Computed values

Compound; Symmetry; Case; Method; Remark; Result
Hf5Ge3; P63/mcm; -; HSE12s; -; density of states within about 0.4 eV of the Fermi level 0.392 states/eV per atom
tetragonal SrLaCo2O5; #123; -; PBEsol; doubtful; volume 11.9 Å³ per atom
rhombohedral titanium monofluoride; #166; sheet, 4L; r2SCAN+D3(BJ); -; "mean distance to the nearest neighbour 2.092 Å; height between the outermost atoms 25.20 Å; mean spacing of the layers 6.871 Å"
tetragonal palladium oxide; -; neutral F in an interstitial position, supercell of 32 atoms, under oxygen-rich conditions; WC; doubtful: it includes the strain energy of another functional's geometry; formation energy -0.25 eV